First-principles data

formula, symmetry, case, theory, remark, result
Sb4Te3, R-3m, +3.6% shear strain between [11-20] and [0001], DFT-HSE06, -, strain energy 3.469 meV/atom; shear stress σ_s 0.935 GPa
Ta2Nb2SiC2, R3m, +2.4% biaxial strain in the (0001) plane, DFT-r2SCAN, doubtful, strain energy 12.14 meV/atom
Ga2Al2NP3, P3m1, +3% uniaxial strain along [0001], DFT-PBEsol, -, strain energy 8.865 meV/atom; uniaxial tensile stress (negative in compression) 5.423 GPa
BaAu, Pnma, "+1.5% uniaxial strain along [010], other dimensions held", PET-MAD-S 1.6 (machine-learned potential), -, strain energy 1.130 meV/atom; uniaxial tensile stress (negative in compression) 0.728 GPa
YP5, P21/m, "+3% uniaxial strain along [100], other dimensions held", DFT-r2SCAN, -, strain energy 6.113 meV/atom; uniaxial tensile stress (negative in compression) 3.207 GPa
LaPd4Al3, C2/m, +1% biaxial strain in the (0001) plane, PET-OMat-S (machine-learned potential), -, strain energy 2.141 meV/atom; average in-plane stress (tensile positive) 1.877 GPa
K2HgSiTe4, I-42m, "+1.5% uniaxial strain along [001], other dimensions held", DFT-PBEsol, -, strain energy 1.079 meV/atom; uniaxial tensile stress (negative in compression) 0.739 GPa
HfTi2PdNi3P4, Pm, -2% biaxial strain in the (001) plane, PET-MAD-S 1.6 (machine-learned potential), -, strain energy 10.35 meV/atom; average in-plane stress (tensile positive) -6.057 GPa
K2LiAg3V2O8, P-4, +1% biaxial strain in the (001) plane, PET-OMat-S+D3(BJ) (machine-learned potential), -, strain energy 0.475 meV/atom; average in-plane stress (tensile positive) 0.579 GPa
BaAg2Ge2, I4/mmm, +2.4% uniaxial strain along [100], SevenNet-l3i5 (machine-learned potential), -, strain energy 2.205 meV/atom; uniaxial tensile stress (negative in compression) 1.233 GPa
C6Cl2N2S4, P21/c, -1.2% biaxial strain in the (001) plane, PET-OMat-S+D3(BJ) (machine-learned potential), -, strain energy 0.292 meV/atom; average in-plane stress (tensile positive) -0.271 GPa
Mg3Pb4S3Se4, R3m, +1.12% shear strain between [11-20] and [0001], DFT-r2SCAN, -, strain energy 0.394 meV/atom; shear stress σ_s 0.465 GPa